reactant complex of the gas-phase reaction Ru(EtCp)(dmpd) + Si(OH)(NH2)3 → Ru(OSi(NH2)3)(dmpd) + EtCpH, singlet; second reactant: a molecular model of a silanol on nitride; surface modeled: silicon nitride; EtCpH: 1-ethylcyclopentadiene, dmpd: 2,4-dimethylpentadienyl by PW6B95-D3(BJ)//ωB97X-D3(BJ) (remark: not checked against measurements) → enthalpy at 298 K relative to the separated reactants -35.1 kJ/mol
hexagonal LuAgSn (P63mc), after r2SCAN structural relaxation by HSE06 + Boltzmann transport with a constant relaxation time (remark: the same calculation in r2SCAN missed its lab check on Hall coefficients for a constant mean free path; the mean Hall coefficient's sign depends on the scattering that is assumed; so anisotropic that a polycrystal's value can lie far from the mean) → ordinary weak-field Hall coefficient at 295 K (negative if electron-like) (field along a) 18.2 ×10⁻¹⁰ m³/C, ordinary weak-field Hall coefficient at 295 K (negative if electron-like) (field along c) 29.1 ×10⁻¹⁰ m³/C, ordinary weak-field Hall coefficient at 295 K (negative if electron-like) (averaged over directions) 21.9 ×10⁻¹⁰ m³/C
methylated amorphous SiO2 (a model of SiOCH), with 2.8 Si-CH3 and 1.4 OH per nm², carrying the product of O-H* + Ru(C6H6)(chd) → O-Ru(C6H6)(chd·H)*, reaction Ru(C6H6)(chd·H)* + H2 → Ru(chd·H)(H2)* + C6H6 (with further changes of bonds), supercell area of 1.45 nm² by HSE06-D3(BJ)//r2SCAN+rVV10 (remark: not checked against measurements; one patch of a glass that a learned potential made; other bonds change too; the slab may have a lower form) → reaction energy (from the separated reactants to the adsorbed products) 0.60 eV, reaction energy (from the separated reactants to the separated products) 1.16 eV, desorption energy of the gaseous product 0.56 eV
InGaZnO4 in the amorphous state, O atom (bonded to 2 In and 1 Zn at 1.94 to 2.17 Å), melt-quench model no. 1, without defects by HSE06 on r2SCAN geometries (remark: such values missed their lab check; a learned potential made the glass) → quadrupole coupling C_Q of ¹⁷O 4.84 MHz
clean ruthenium (0001) surface, reaction Hf(MeCp)2Me(OMe) → C14H19HfO* + H* (by C-H scission; Hf(MeCp)2Me(OMe) = methoxo(methyl)bis(methylcyclopentadienyl)hafnium) at a full inhibitor layer of (dimethylamino)trimethylsilane (bound by SiMe3(NMe2) → SiC5H14N* + ½ H2; 1.9 per nm²), less one molecule per cell,, supercell area of 1.57 nm² by r2SCAN+rVV10 (remark: not checked against measurements; other bonds change too; the inhibitors move aside, over an unknown barrier) → reaction energy (from the separated reactants to the adsorbed products) -2.76 eV
5-atom copper cluster adsorbed on the (2×1)-reconstructed Si(100) surface passivated by one NH2 and one H per dimer, with all NH2 aligned on one side of the row, unreacted with the surface by PBEsol (remark: the same calculation in r2SCAN+rVV10 missed its lab check; an atom lies within the surface; may include a change of the surface itself; rests on an intact structure that is metastable against reacting with the surface) → energy of the heaped or upright form less the flat-lying form -0.19 eV
initially clean monoclinic HfO2(-111) with 3.1 O per nm² each replaced by 2 Cl, reaction O(surface) + 2 HCl(g) → 2 Cl(surface) + H2O(g), cell area 1.31 nm² by HSE06//r2SCAN+rVV10 (remark: not checked against measurements) → mean reaction energy (from zero up to this coverage) -1.44 eV, mean reaction energy (from 1.5 per nm² up to this coverage) -0.95 eV
reaction InH2(OH2)(g) + e⁻ → InH(OH2)⁺(g) + H(g) + 2e⁻ by r2SCAN-D4//ωB97X-D3(BJ) (remark: not checked against measurements) → thermochemical threshold energy at 0 K 8.72 eV
amorphous oxide with a metal composition of In:Ga:Zn = 2:1:2, Zn atom (bonded to 3 O; 3.60 Å from the defect) at interstitial H (charge -1; as a hydroxyl; nearest metals In at 2.6 Å, Zn at 2.7 Å, In at 2.7 Å, In at 2.7 Å and In at 2.8 Å) by r²SCAN (remark: not checked against measurements; a learned potential made the glass; it may ionize in a larger cell; metals trap two of the electrons, and in HSE06 such forms are almost never as stable as charge +1; includes a lasting rearrangement of the glass; without the cell's charged background, about 0.2 eV higher per unit of positive charge; with the core hole its sign may differ) → initial-state Zn 1s binding-energy shift (relative to its element's mean in the defect-free film) 0.28 eV, initial-state Zn 1s binding-energy shift (relative to the same atom without the defect) 0.03 eV
β-gallium oxide (C2/m), Cr substituting for Ga (Cr_Ga), Wyckoff letter i, multiplicity 4, bonded to 6 O, mean bond length 2.00 Å by DD-RSH-CAM → distance from the Cr atom to its nearest neighbour, O (charge +3) 1.78 Å, displacement of the Cr atom from the lattice site (charge +3) 0.13 Å, distance from the Cr atom to its nearest neighbour, O (charge +2) 1.94 Å, displacement of the Cr atom from the lattice site (charge +2) 0.10 Å, distance from the Cr atom to its nearest neighbour, O (charge +1) 1.83 Å, displacement of the Cr atom from the lattice site (charge +1) 0.02 Å
am-Al2O3 with a surface OH concentration of 7.2 per nm², O atom (bonded to C, and to Al of the surface) of intact adsorbed MeCHO, surface coverage 0.90 nm⁻² by r2SCAN ΔSCF on r2SCAN+rVV10 geometries (remark: one small patch, and a learned potential made the glass; the surface is metastable, as it has a lower form; at best metastable, as a reacted form is lower; less sure, as electrons probably drifted into a level that the hole pulls down) → core-level O 1s binding energy (from the vacuum level of the adsorbate-free surface, calibrated to one measured line) 538.85 eV, core-level O 1s binding-energy shift (relative to the substrate's own line) 2.82 eV, final-state (screening) part of the O 1s shift (relative to the substrate's own line) 0.36 eV
gas-phase reaction AlMe2(NMe2) → AlHMe2 + MeN=CH2 by PBE0-D3(BJ) → magnitude of the transition state's imaginary frequency 401 cm-1, C-H distance in the transition state (breaking bond) 1.888 Å, Al-N distance in the transition state (breaking bond) 2.021 Å, Al-H distance in the transition state (forming bond) 1.696 Å